DFT results

- Ta2NbSe2Te4 (Cm, monoclinic): r2SCAN+rVV10 (remark: doubtful: it includes the strain energy of another functional's geometry) ΔHf -0.60 eV atom⁻¹